At the r2SCAN meta-GGA level, Cu replacing In near the interface of an amorphous HfO2 layer on amorphous In2O3 (3.2 Å into the amorphous In2O3 from interface 1) (remark: one site in one model; shallow levels aren't counted; includes a wider rearrangement of the stack) shows a stable charge with the Fermi level at the VBM of amorphous In2O3 of 2 e and a stable charge with the Fermi level at the CBM of amorphous In2O3 of 0.00 e.